{"compound": "gallium(III) arsenide", "space_group": "P63/mmc, hexagonal", "method": "SevenNet-0 (machine-learned potential)", "θ_D from the mean sound velocity [K]": 118.2, "experiment": "GaAs (F-43m): Debye temperature 344 K (0 K)"}
{"compound": "CoFeNi2", "space_group": "Pmmm, orthorhombic", "method": "MACE-MPA-0 (machine-learned potential)", "remark": "not the ground state", "θ_D from the mean sound velocity [K]": 509.0}
{"compound": "In3B2As5", "space_group": "R3m, rhombohedral", "method": "PET-OMat-S (machine-learned potential)", "θ_D from the mean sound velocity [K]": 257.8}
{"compound": "indium(III) phosphide", "space_group": "P63/mmc, hexagonal", "method": "GFN1-xTB (tight binding)", "θ_D from the mean sound velocity [K]": 321.1, "experiment": "InP (F-43m): Debye temperature 425 K"}
{"compound": "La3Sn", "space_group": "Pm-3m, cubic", "method": "DFT-PBE", "θ_D from the mean sound velocity [K]": 193.2}
{"compound": "In2GaSb2P", "space_group": "Imm2, orthorhombic", "method": "MACE-MPA-0 (machine-learned potential)", "θ_D from the mean sound velocity [K]": 215.9}
{"compound": "PtAu", "space_group": "R-3m, rhombohedral", "method": "PET-MAD-S 1.6 (machine-learned potential)", "θ_D from the mean sound velocity [K]": 176.4}
{"compound": "KAlZr2O6", "space_group": "Fm-3m, cubic", "method": "MACE-MPA-0 (machine-learned potential)", "θ_D from the mean sound velocity [K]": 515.7}
{"compound": "CsS2O6", "space_group": "R-3m, rhombohedral", "method": "DFT-PBE", "θ_D from the mean sound velocity [K]": 518.1}
{"compound": "In2GaAlSb4", "space_group": "Pm", "method": "DFT-PBEsol", "remark": "doubtful", "θ_D from the mean sound velocity [K]": 216.2}
{"compound": "ordered Sn0.1Ge0.8Si0.1", "space_group": "Cm, monoclinic", "method": "SevenNet-0 (machine-learned potential)", "θ_D from the mean sound velocity [K]": 187.8}
{"compound": "Mg3SSeTe", "space_group": "P3m1", "method": "PW91", "θ_D from the mean sound velocity [K]": 248.8}
{"compound": "ZrSn2N4", "space_group": "R3m", "method": "DFT-PBEsol", "θ_D from the mean sound velocity [K]": 487.2}
{"compound": "In5Al2NAs6", "space_group": "Imm2, orthorhombic", "method": "PET-OMAD-S+D3(BJ) (machine-learned potential)", "θ_D from the mean sound velocity [K]": 268.6}
{"compound": "Mg3CdZn2Te6", "space_group": "P3m1, trigonal", "method": "DFT-PBE", "θ_D from the mean sound velocity [K]": 186.8}
{"compound": "ordered GaP0.75Sb0.25", "space_group": "Amm2, orthorhombic", "method": "GFN1-xTB (tight binding)", "θ_D from the mean sound velocity [K]": 320.6}
{"compound": "K2GeBr6", "space_group": "P21/c, monoclinic", "method": "PET-OMat-S (machine-learned potential)", "θ_D from the mean sound velocity [K]": 107.0}
{"compound": "NaAuO", "space_group": "Cmme, orthorhombic", "method": "DFT-PBEsol", "θ_D from the mean sound velocity [K]": 122.7}
{"compound": "In2Ga2N3As", "space_group": "Pm, monoclinic", "method": "PET-OMAD-S (machine-learned potential)", "θ_D from the mean sound velocity [K]": 338.4}
{"compound": "ordered Cd0.5Hg0.5Se", "space_group": "P-4m2, tetragonal", "method": "DFT-PBEsol", "θ_D from the mean sound velocity [K]": 159.7}
{"compound": "magnesium telluride", "space_group": "Fm-3m, cubic", "method": "DFT-PBEsol", "θ_D from the mean sound velocity [K]": 290.6}
{"compound": "zinc-blende cadmium telluride", "space_group": "F-43m, cubic", "method": "bond-order (force field)", "θ_D from the mean sound velocity [K]": 168.7, "experiment": "Debye temperature 160 K (zincblende, calorimetric, low-temperature limit)"}
{"compound": "ScYN2", "space_group": "P3m1, trigonal", "method": "DFT-PBEsol", "θ_D from the mean sound velocity [K]": 457.6}
{"compound": "Lu2AsBi", "space_group": "R-3m, rhombohedral", "method": "PBE+D3", "θ_D from the mean sound velocity [K]": 230.1}